Task: estimate the PBEsol result for P substituting for Si in Li2MgSi (space group P-43m) (1 in 8).
Answer: lattice constant a 6.310 Å, mean distance from the doped site to its 14 nearest neighbours 2.960 Å and change in volume per atom -0.362 %

Q: What does PBEsol give for Ni2Pt3Co (space group P4/mmm, No. 123)?
A: The lattice constant a is 2.670 Å, the lattice constant c is 10.82 Å, the density is 16.39 g/cm³, the mean distance to the nearest neighbour is 2.605 Å and the mean distance from Co to its 12 nearest neighbours is 2.628 Å.

Task: estimate the PBEsol result for substitutional Au on the Ni site (Au_Ni) in Ni2YB2C (space group I4/mmm, No. 139) (dopant: Au, 10%).
Answer: lattice constant a 3.528 Å, lattice constant c 10.46 Å, mean distance from the doped site to its 4 nearest neighbours 2.230 Å and change in volume per atom 2.701 %

Q: What does PBEsol give for O substituting for N (site 2 of 2) in beta-Si3N4 (space group P63/m) (12.5% O)?
A: The lattice constant a is 7.768 Å, the lattice constant c is 2.904 Å, the mean distance from the doped site to its 3 nearest neighbours is 1.826 Å and the change in volume per atom is 2.646 %.